Computed values

Formula & Symmetry & System & Theory & Remark & Result \\
\hline
PtAu$_{4}$Ag & #36 & neutral missing silver atom, 36 atoms/cell & DFT-PBEsol & - & DOS near E$_{F}$ (about ±0.4 eV) 0.370 states/eV per atom \\
HfNbSn2S8 & - & sheet & SOGGA & - & DOS near E$_{F}$ (about ±0.4 eV) 0.264 states/eV per atom \\
Zr$_{2}$Ti$_{2}$CrN$_{5}$ & #107 & neutral missing titanium atom (site 1 of 2), 50 atoms/cell & DFT-r2SCAN & not the ground state & DOS near E$_{F}$ (about ±0.4 eV) 0.321 states/eV per atom; spin polarization near the Fermi level 2.11 %; maximum spin magnetic moment on a single atom 2.616 μB \\
Cu$_{7}$Al$_{6}$ & #166 & cobalt at the copper position (12-fold site), substitution level 1/28 & DFT-PBEsol & - & DOS near E$_{F}$ (about ±0.4 eV) 0.319 states/eV per atom \\
Y$_{4}$Cu$_{2}$ZnGa & #166 & tin at the gallium position, substitution level 1/4 & r2SCAN+SOC & - & DOS near E$_{F}$ (about ±0.4 eV) 0.685 states/eV per atom \\
hcp Ru & P63/mmc & Ag substituting for Ru, 6.25% Ag & SOGGA11 & - & DOS near E$_{F}$ (about ±0.4 eV) 0.931 states/eV per atom \\
Ti$_{4}$CP$_{2}$N & #164 & sulfur at the phosphorus position, substitution level 1/8 & DFT-r2SCAN & - & DOS near E$_{F}$ (about ±0.4 eV) 0.375 states/eV per atom \\
Ca$_{3}$LaTi$_{4}$O$_{12}$ & #6 & scandium at the titanium position (site 2 of 2), substitution level 1/8 & DFT-PBEsol & - & DOS near E$_{F}$ (about ±0.4 eV) 0.148 states/eV per atom \\
YRu$_{2}$GeP & #107 & - & MGGAC & - & DOS near E$_{F}$ (about ±0.4 eV) 0.352 states/eV per atom \\
RuRhAlSi & #216 & neutral aluminum on the silicon site, 32 atoms/cell & DFT-PBEsol & - & DOS near E$_{F}$ (about ±0.4 eV) 0.278 states/eV per atom \\
HfPd$_{2}$Te$_{6}$ & #164 & - & rVV10 & - & DOS near E$_{F}$ (about ±0.4 eV) 0.528 states/eV per atom \\
TiNb$_{10}$ & #12 & - & DFT-PBEsol & - & DOS near E$_{F}$ (about ±0.4 eV) 1.445 states/eV per atom; G$_{VRH}$ 25.84 GPa; isotropic Young's modulus in the Voigt–Reuss–Hill (VRH) scheme 73.87 GPa; Poisson's ratio (Voigt–Reuss–Hill average) 0.429; speed of sound (longitudinal, polycrystalline) 4.968 km/s; aggregate shear-wave velocity V$_{S}$ 1.747 km/s \\